Simulation summary

Task: estimate the SevenNet-0+D3(BJ) (machine-learned potential) result for Ga2Te4S in C2/m.
Answer: max. Γ phonon freq. (computed cell) 233.7 cm-1

Q: What does PET-OMat-S+D3(BJ) (machine-learned potential) give for Rb2SeCl4I2 in I4/mmm?
A: The max. Γ phonon freq. (computed cell) is 256.6 cm-1.

Q: What does r2SCAN give for tetragonal ordered ZnSn₀.₅Ge₀.₅P₂ in I-4?
A: The max. Γ phonon freq. (computed cell) is 374.7 cm-1.

Task: estimate the SevenNet-0 (machine-learned potential) result for monoclinic NbTiC in Cm.
Answer: max. Γ phonon freq. (computed cell) 629.7 cm-1

Task: estimate the N12 result for monoclinic In₄As₂NP in Cm.
Answer: max. Γ phonon freq. (computed cell) 447.7 cm-1 and mixing energy relative to In₄N₃P and In₄As₃P in the Cm structure 86.29 meV atom⁻¹

Task: estimate the HSE06 result for B1 CdSe.
Answer: max. Γ phonon freq. (computed cell) 152.6 cm-1

Q: What does r2SCAN give for InBiSb2O6 in Pc?
A: The max. Γ phonon freq. (computed cell) is 706.9 cm-1.

Q: What does PET-MAD-S 1.6 (machine-learned potential) give for TiTeH2 in Cm?
A: The max. Γ phonon freq. (computed cell) is 1200 cm-1.

Q: What does r2SCAN give for rhombohedral CsICl₂ in R-3m?
A: The max. Γ phonon freq. (computed cell) is 262.9 cm-1 and the mixing energy relative to CsCl₃ and CsI₃ in the R-3m structure is -179.3 meV atom⁻¹.

Task: estimate the CAM-B3LYP result for YCuSnSe2S in Cc.
Answer: max. Γ phonon freq. (computed cell) 276.1 cm-1

Q: What does r2SCAN+D3(BJ) give for ScClI2 in Cm?
A: The max. Γ phonon freq. (computed cell) is 430.1 cm-1.

Q: What does PBEsol give for SiGe3 in Imm2?
A: The max. Γ phonon freq. (computed cell) is 388.0 cm-1 and the ΔE_mix vs. P63/mmc Si and P63/mmc Ge is 8.685 meV atom⁻¹.